Formula, Case, Theory, "mag. moment on the H (atomic spheres, 2.26 fs) [Bohr magnetons]", "mag. moment on the H (atomic spheres, 5.28 fs) [Bohr magnetons]", "mag. moment on the H (atomic spheres, 9.81 fs) [Bohr magnetons]", "mag. moment on the H (atomic spheres, 16.26 fs) [Bohr magnetons]", "mag. moment on the H (atomic spheres, 24.59 fs) [Bohr magnetons]"
Si0.5Ge0.5(100)-(2×1):H surface (initially one H per dimer atom) with HCl added at a coverage of 2.4 nm⁻², "recoil ejection of H from the surface, kick along the outward normal to the H atom, which has 1 H-Ge bond to the surface and lies 1.84 Å below the highest atom, 1.22 nm² cell at 0 K, one trajectory after a recoil of 3.322 eV", r²SCAN molecular dynamics, 0.00, 0.00, 0.33, 0.36, 0.38